Computed values

Rh3 Y1 Zr2 (space group P4/mmm, #123) by SCAN (remark: doubtful) -> average DOS within approximately ±0.2 eV of the Fermi level 0.826 states/eV per atom
Ag1 Hf1 Pt1 (space group I4mm, #107) by HISS -> average DOS within approximately ±0.2 eV of the Fermi level 0.237 states/eV per atom, average band velocity magnitude at EF 7.600 10⁵ m/s, G_VRH 71.78 GPa, VRH-averaged elastic modulus E 187.8 GPa, elastic stiffness constant C11 230.5 GPa, elastic stiffness constant C12 169.4 GPa